CoFe, (110)-oriented slab, about 8 Å thick, with Al for the outermost Fe / RPBE / net spin moment: 1.26 Bohr magnetons per atom
Co (001) (No. 225), 19.1 Å film / RPBE / net spin moment: 1.62 Bohr magnetons per atom